Computed values

Crystal, System, Functional, Result
[WF6]⁻ anion in water, "octahedral, doublet", B3LYP-D4/C-PCM with no outer waters, shortest bond length from W to F 1.901 Å; longest bond length from W to F 1.922 Å
[WOF5(OH)]²⁻ in aqueous solution, "pentagonal bipyramidal, singlet", B3LYP-D4/C-PCM with no outer waters, shortest bond length from W to F 1.978 Å; longest bond length from W to F 2.019 Å; bond length from W to oxo 1.732 Å; bond length from W to hydroxide 2.001 Å
[WOF3(OH)(H2O)] dissolved in water, "distorted octahedral, singlet", B3LYP-D4/C-PCM with no outer waters, shortest bond length from W to F 1.898 Å; longest bond length from W to F 1.914 Å; bond length from W to oxo 1.700 Å; bond length from W to hydroxide 1.872 Å; bond length from W to water 2.337 Å